Simulation summary

When the (110) surface of La$_{2}$AsSb (#123) (12.6 Å thick film) is calculated with DFT-r2SCAN, the ionization potential is 3.96 eV. We ran HSE03+SOC on the (100) surface of Ca$_{2}$CdBi$_{2}$ (#36) (7.1 Å thick film) and found that its ionization potential is 3.88 eV. We ran HISS on the (010) surface of HgZn2SSe2 (Cm) (6.0 Å film) and found that its ionization potential is 6.54 eV. We ran GAM on a sheet of CuGeO3 and found that its ionization potential is 6.43 eV. When the (100) surface of SrInAlTe$_{4}$ (#125) (8.2 Å thick film) is calculated with DFT-r2SCAN, the ionization potential is 5.85 eV. When a (010) surface slab of Mn$_{2}$GeO$_{4}$ (around 14 angstroms thick, outermost manganese swapped out for cobalt) is calculated with DFT-r2SCAN, the ionization potential is 4.80 eV. We ran DFT-HSE06 on the (10-10) face of Cs2ThI6 (P-3m1) (14.5 Å film) and found that its ionization potential is 6.29 eV. When the (100) surface of GaAlBAs$_{3}$ (#44) (3.8 Å thick film) is calculated with DFT (LDA), the ionization potential is 5.18 eV.